Computed values

With r²SCAN+rVV10, we obtain for ordered CdSn2Se2.5S0.5 in Cmmm an average distance between Se and its 6 nearest neighbours of 2.952 Å.

Calculations on PbGe3SSe3 in Cm with PBEsol yield an average distance between Se and its 6 nearest neighbours of 2.878 Å.

Calculations on PbSn5Se2S4 in C2 with PBEsol yield an average distance between Se and its 6 nearest neighbours of 2.959 Å and an average distance between S and its 6 nearest neighbours of 2.900 Å.

Calculations on MgPb7Se8 in C2/m with r²SCAN yield an average distance between Se and its 6 nearest neighbours of 3.055 Å.